Simulation summary

SnHfO4 in Pmma ((100) plane strained biaxially by -4.5%, remaining dimensions unchanged) was studied in r2SCAN+D3(BJ)-ATM, where its mh* (harmonic average over directions) equals 3.655 m₀, its strain energy equals 79.26 meV/atom and its average in-plane stress (tensile positive) equals -15.11 GPa.
Within PW91, HfAl2BaO6 in Imm2 is found to have a mh* (harmonic average over directions) of 1.171 m₀.
MoWSe2Te2 in P3m1 (+1% (0001) biaxial strain) was studied in rev-vdW-DF2, where its mh* (harmonic average over directions) equals 1.008 m₀, its strain energy equals 2.487 meV/atom and its average in-plane stress (tensile positive) equals 1.768 GPa.
Within DFT-PBEsol, cubic perovskite YAlO3 in Pm-3m is found to have a mh* (harmonic average over directions) of 0.723 m₀.
Within DFT-PBE, MgTa2O6 in P42/mnm is found to have a mh* (harmonic average over directions) of 1.852 m₀.
Within GLLB-SC, Cu2CsCl3 in Cmcm is found to have a mh* (harmonic average over directions) of 2.982 m₀.
defect chalcopyrite zinc gallium selenide was studied in DFT-r2SCAN, where its mh* (harmonic average over directions) equals 0.347 m₀.
TiSi3O8 in P3m1 (+3% (10-10) biaxial strain) was studied in optB88-vdW, where its mh* (harmonic average over directions) equals 1.420 m₀.
tetragonal ruthenium sesquisilicide (-0.75% (001) biaxial strain) was studied in DFT-PBEsol, where its mh* (harmonic average over directions) equals 0.358 m₀, its strain energy equals 2.026 meV/atom and its average in-plane stress (tensile positive) equals -3.079 GPa. Experimentally, unstrained Ru2Si3 (orthorhombic, Pbcn) has a hole mass of 7.5 m_e (Hall mobility and Seebeck).
CsPbFBr2 in P4/mmm was studied in GLLB-SC, where its mh* (harmonic average over directions) equals 0.217 m₀.
Within DFT (LDA), MoWS3Te in P3m1 (shear strain of +0.75% between the [1-100] and [0001] directions) is found to have a mh* (harmonic average over directions) of 0.844 m₀.
Within DFT-PBEsol, AuCsSe in Cmcm is found to have a mh* (harmonic average over directions) of 0.751 m₀.
Nb2S5 in Pbam was studied in SCAN (remark: doubtful), where its mh* (harmonic average over directions) equals 0.630 m₀.
Within DFT-r2SCAN, SnTiS4 in P3m1 is found to have a mh* (harmonic average over directions) of 0.771 m₀.
Within DFT-PBE, ZnMgO2 in Cm is found to have a mh* (harmonic average over directions) of 0.851 m₀.
Within DFT-PBEsol, Rb3Ge3Br2ClI6 in Cm (-0.75% biaxial strain in the (001) plane) is found to have a mh* (harmonic average over directions) of 0.076 m₀, a strain energy of 0.403 meV/atom and an average in-plane stress (tensile positive) of -0.192 GPa.